Calculated properties

the product complex of the gas-phase ligand exchange MoOCl3 + Al(C2H5)3 → MoO(C2H5)Cl2 + Al(C2H5)2Cl (doublet) was studied in ωB97X-D3(BJ), where its ΔS with respect to the free reactants at 298 K and 1 bar equals -213.9 J/(mol K), its O···Al separation in the additional bonding contact between the reactants equals 1.89 Å, its Mayer bond index of the additional O–Al bond joining the two reactants equals 0.58, its overall charge on the first reactant's atoms by Hirshfeld (stockholder) partitioning equals -0.07 e and its spin density summed over the first reactant's atoms equals 0.97.
Within ωB97X-D3(BJ), the product complex of the gas-phase protolysis Pt(MeCp)(CH3)3 + CH3C(O)OH → Pt(CH3C(O)O)(CH3)3 + MeCpH (singlet; MeCpH: 1-methylcyclopentadiene) is found to have a ΔS with respect to the free reactants at 298 K and 1 bar of -192.4 J/(mol K) and an overall charge on the first reactant's atoms by Hirshfeld (stockholder) partitioning of 0.29 e.
an intermediate species in the vapor-phase ligand exchange of Ga(C2H5)3 with In(CH3)3 producing Ga(C2H5)2(CH3) and In(C2H5)(CH3)2 (2S+1 = 1, bonds present: old and new, off-path structure) was studied in ωB97X-D3(BJ), where its ΔS with respect to the free reactants at 298 K and 1 bar equals -208.7 J/(mol K), its Ga···In separation in the additional bonding contact between the reactants equals 2.71 Å, its Mayer bond index of the additional Ga–In bond joining the two reactants equals 0.18 and its overall charge on the first reactant's atoms by Hirshfeld (stockholder) partitioning equals -0.06 e.
a gas-phase intermediate on the protolysis route from PtF5I + HI to PtF4I2 + HF (triplet, whose only reacting bonds are the old Pt-F and the new H-F) was studied in ωB97X-D3(BJ), where its ΔS with respect to the free reactants at 298 K and 1 bar equals -119.3 J/(mol K), its F···I separation in the shorter of the additional bonds joining the reactants equals 2.42 Å, its Mayer bond order of the shorter additional F-I bond between the two reactants equals 0.32, its F–I bond length for the longer additional bond between the two reactants equals 2.44 Å, its F-I Mayer bond index for the longer of the additional bonds between the reactant fragments equals 0.30 and its overall charge on the first reactant's atoms by Hirshfeld (stockholder) partitioning equals -0.60 e.
the reactant-side complex (gas-phase ligand exchange, HfI4 + In(CH3)3 → Hf(CH3)I3 + In(CH3)2I) (spin singlet) was studied in ωB97X-D3(BJ), where its ΔS with respect to the free reactants at 298 K and 1 bar equals -195.9 J/(mol K), its Hf···In separation in the additional bonding contact between the reactants equals 2.91 Å, its Mayer bond index of the additional Hf–In bond joining the two reactants equals 0.17, its Hf···C separation in the additional bonding contact between the reactants equals 2.67 Å, its Mayer bond index of the additional Hf–C bond joining the two reactants equals 0.37 and its overall charge on the first reactant's atoms by Hirshfeld (stockholder) partitioning equals -0.13 e.
the reactant complex of the gas-phase protolysis Pt(MeCp)(CH3)F2 + HF → Pt(MeCp)F3 + CH4 (singlet) was studied in ωB97X-D3(BJ), where its ΔS with respect to the free reactants at 298 K and 1 bar equals -132.4 J/(mol K), its F···H separation in the additional bonding contact between the reactants equals 1.47 Å, its Mayer bond index of the additional F–H bond joining the two reactants equals 0.17 and its overall charge on the first reactant's atoms by Hirshfeld (stockholder) partitioning equals 0.16 e.
Within ωB97X-D3(BJ), the product complex of the gas-phase ligand exchange Pt(MeCp)(CH3)3 + Al(C2H5)3 → Pt(C2H5)(MeCp)(CH3)2 + Al(C2H5)2(CH3) (spin singlet) is found to have a ΔS with respect to the free reactants at 298 K and 1 bar of -218.6 J/(mol K) and an overall charge on the first reactant's atoms by Hirshfeld (stockholder) partitioning of 0.08 e.
Within ωB97X-D3(BJ), the reactant-side complex (gas-phase ligand exchange, SnH(CH3)3 + BH3 → SnH2(CH3)2 + BH2CH3) (spin singlet) is found to have a ΔS with respect to the free reactants at 298 K and 1 bar of -126.1 J/(mol K), a Sn···B separation in the additional bonding contact between the reactants of 2.47 Å, a Mayer bond index of the additional Sn–B bond joining the two reactants of 0.31, a H···B separation in the additional bonding contact between the reactants of 1.29 Å, a Mayer bond index of the additional H–B bond joining the two reactants of 0.58 and an overall charge on the first reactant's atoms by Hirshfeld (stockholder) partitioning of 0.31 e.
Within ωB97X-D3(BJ), the reactant complex (RC) of CrO2Cl2 + HN(CH3)2 → CrO2(N(CH3)2)Cl + HCl, a gas-phase protolysis (spin singlet) is found to have a ΔS with respect to the free reactants at 298 K and 1 bar of -173.7 J/(mol K) and an overall charge on the first reactant's atoms by Hirshfeld (stockholder) partitioning of -0.30 e.
Within ωB97X-D3(BJ), the reactant complex (RC) of the silylation InF3(g) + SiHCl3(g) → In(SiCl3)F2(g) + HF(g) (spin singlet) is found to have a ΔS with respect to the free reactants at 298 K and 1 bar of -142.4 J/(mol K), an In···Cl separation in the additional bonding contact between the reactants of 2.63 Å, a Mayer bond index of the additional In–Cl bond joining the two reactants of 0.32 and an overall charge on the first reactant's atoms by Hirshfeld (stockholder) partitioning of -0.25 e.
Within ωB97X-D3(BJ), the pre-reaction complex of the gas-phase protolysis WOCl4 + CH3SH → WO(CH3S)Cl3 + HCl (spin singlet) is found to have a ΔS with respect to the free reactants at 298 K and 1 bar of -154.8 J/(mol K) and an overall charge on the first reactant's atoms by Hirshfeld (stockholder) partitioning of -0.19 e.
Within ωB97X-D3(BJ), the reactant complex of the gas-phase protolysis Nb(CH3)3Cl2 + HCOOH → Nb(HCOO)(CH3)3Cl + HCl (singlet) is found to have a ΔS with respect to the free reactants at 298 K and 1 bar of -161.9 J/(mol K) and an overall charge on the first reactant's atoms by Hirshfeld (stockholder) partitioning of -0.09 e.